DFT results

Calculations on Hg1 Mg1 Se1 Te1 in #160 with GGA-PBE yield an E_form of -0.62 eV per atom.